{"formula": "cubic scandium oxide", "sg": "Ia-3", "case": "As at an interstitial site (As_i)", "xc": "DD-RSH-CAM", "distance from the As atom to its nearest neighbour, O (charge +5) [Å]": 1.82, "distance from the As atom to its nearest neighbour, O (charge +3) [Å]": 1.75, "distance from the As atom to its nearest neighbour, O (charge +1) [Å]": 2.04}
{"formula": "hafnon (hafnium silicate)", "case": "As dopant on a Hf site (As_Hf)", "xc": "HSE06 hybrid DFT", "distance from the As atom to its nearest neighbour, O (charge +1) [Å]": 1.85, "displacement of the As atom from the lattice site (charge +1) [Å]": 0.40, "distance from the As atom to its nearest neighbour, O (charge 0) [Å]": 1.95, "displacement of the As atom from the lattice site (charge 0) [Å]": 0.34, "distance from the As atom to its nearest neighbour, O (charge -1) [Å]": 2.12, "displacement of the As atom from the lattice site (charge -1) [Å]": 0.03}
{"formula": "cubic SrTiO3", "sg": "Pm-3m", "case": "As on Sr's site", "xc": "DD-RSH-CAM", "distance from the As atom to its nearest neighbour, O (charge +1) [Å]": 1.81, "displacement of the As atom from the lattice site (charge +1) [Å]": 0.89}
{"formula": "rutile germanium dioxide", "sg": "P4_2/mnm", "case": "As at an interstitial site (As_i)", "xc": "DD-RSH-CAM", "distance from the As atom to its nearest neighbour, O (charge +3) [Å]": 1.72, "distance from the As atom to its nearest neighbour, O (charge +1) [Å]": 1.86}
{"formula": "tetragonal lead titanate", "case": "As dopant on a Pb site (As_Pb)", "xc": "DD-RSH-CAM", "distance from the As atom to its nearest neighbour, O (charge +1) [Å]": 1.92, "displacement of the As atom from the lattice site (charge +1) [Å]": 0.66, "distance from the As atom to its nearest neighbour, O (charge 0) [Å]": 1.90, "displacement of the As atom from the lattice site (charge 0) [Å]": 0.67, "distance from the As atom to its nearest neighbour, O (charge -1) [Å]": 1.79, "displacement of the As atom from the lattice site (charge -1) [Å]": 0.75}
{"formula": "rhombohedral yttrium oxyfluoride", "case": "As at an interstitial site (As_i)", "xc": "r2SCAN meta-GGA", "distance from the As atom to its nearest neighbour, O (charge +1) [Å]": 1.89, "distance from the As atom to its nearest neighbour, O (charge -1) [Å]": 1.89}
{"formula": "ferroelectric orthorhombic hafnium oxide", "case": "As dopant on an O site (As_O), Wyckoff 4a site, coordinated by 3 Hf and 1 O, mean neighbour distance 2.21 Å", "xc": "HSE06 hybrid DFT", "distance from the As atom to its nearest neighbour, O (charge +5) [Å]": 1.77, "displacement of the As atom from the lattice site (charge +5) [Å]": 1.30, "distance from the As atom to its nearest neighbour, O (charge +3) [Å]": 1.81, "displacement of the As atom from the lattice site (charge +3) [Å]": 0.99, "distance from the As atom to its nearest neighbour, O (charge +1) [Å]": 1.98, "displacement of the As atom from the lattice site (charge +1) [Å]": 0.18}
{"formula": "ordered Hf0.5Zr0.5O2", "sg": "Cmmm", "case": "As dopant on a Zr site (As_Zr)", "xc": "HSE06 hybrid DFT", "distance from the As atom to its nearest neighbour, O (charge +1) [Å]": 1.87, "displacement of the As atom from the lattice site (charge +1) [Å]": 0.00, "distance from the As atom to its nearest neighbour, O (charge -1) [Å]": 1.88, "displacement of the As atom from the lattice site (charge -1) [Å]": 0.24}